Calculated properties

When Zr4HfMoN6 (C2/m, monoclinic) is calculated with DFT (PBEsol), the Debye temperature derived from elastic moduli is 437.1 K.
We ran DFT (PBEsol) on Ba4SbTe2I (I4/mmm) and found that its Debye temperature derived from elastic moduli is 167.4 K.
When Sr2PdH4 (I4/mmm, tetragonal) is calculated with DFT (PBEsol), the Debye temperature derived from elastic moduli is 301.4 K.
We ran r2SCAN meta-GGA on ScAlO3 (P21/m, monoclinic) and found that its Debye temperature derived from elastic moduli is 701.1 K.
We ran r2SCAN meta-GGA on HfCoGa2 (Cmcm) and found that its Debye temperature derived from elastic moduli is 374.2 K.
When ordered Ge1.5Si0.5C (Cm, monoclinic) is calculated with GFN1-xTB (tight binding), the Debye temperature derived from elastic moduli is 461.2 K.
We ran HSE06 hybrid DFT on Sc4GeSe3 (Cmmm, orthorhombic) and found that its Debye temperature derived from elastic moduli is 400.2 K.
When MgMoN2 (R-3m, rhombohedral) is calculated with r2SCAN meta-GGA, the Debye temperature derived from elastic moduli is 763.3 K.
When Cs2ZnI4 (P21/m, monoclinic) (with the lattice vectors of Cs2CdI4) is calculated with DFT (PBEsol), the Debye temperature derived from elastic moduli is 76.24 K.
When In2GaP2As (Immm, orthorhombic) is calculated with DFT (PBEsol), the Debye temperature derived from elastic moduli is 287.7 K.
When CaCuAs (P-6m2) is calculated with DFT (PBEsol), the Debye temperature derived from elastic moduli is 357.8 K.
We ran HSE06 hybrid DFT on Y2Al3Si2 (C2/m, monoclinic) and found that its Debye temperature derived from elastic moduli is 531.7 K.
We ran PET-OMat-S (machine-learned potential) on Cu2SnBi (P-3m1, trigonal) (ordered P-3m1 structure with 25% unlike-atom pairs) and found that its Debye temperature derived from elastic moduli is 192.9 K.
When CaSF (C2/m, monoclinic) is calculated with DFT (PBEsol), the Debye temperature derived from elastic moduli is 324.4 K.
We ran DFT (PBEsol) on Sr4Ni3P (Pmm2, orthorhombic) (with the lattice vectors of Sr4Pt3P) and found that its Debye temperature derived from elastic moduli is 225.8 K.
When MgTiGa2 (P4/mmm, tetragonal) is calculated with WC, the Debye temperature derived from elastic moduli is 452.9 K.
We ran r2SCAN meta-GGA on Pt5Zn3 (Pbam, orthorhombic) (with the lattice vectors of Pt5Al3) and found that its Debye temperature derived from elastic moduli is 279.1 K.
When YZnIn (P63/mmc, hexagonal) is calculated with PET-MAD-S 1.6 (machine-learned potential), the Debye temperature derived from elastic moduli is 315.7 K.
We ran r2SCAN meta-GGA on Hf2CrAg (P4/mmm, tetragonal) and found that its Debye temperature derived from elastic moduli is 233.1 K.
When CuInSbTe4 (Imma) is calculated with DFT (PBEsol), the Debye temperature derived from elastic moduli is 136.1 K.
We ran r2SCAN meta-GGA on TaRhCu2Ni2 (Imm2, orthorhombic) and found that its Debye temperature derived from elastic moduli is 428.3 K.
When ZrSi3C4 (Amm2, orthorhombic) (with the lattice vectors of TiSi3C4) is calculated with GFN1-xTB (tight binding), the Debye temperature derived from elastic moduli is 582.5 K.
We ran r2SCAN meta-GGA on Nb2TaC2 (C2/c, monoclinic) and found that its Debye temperature derived from elastic moduli is 525.8 K.
When HfV2N3 (P21/m, monoclinic) (with the lattice vectors of HfTi2N3) is calculated with DFT (PBEsol), the Debye temperature derived from elastic moduli is 505.1 K.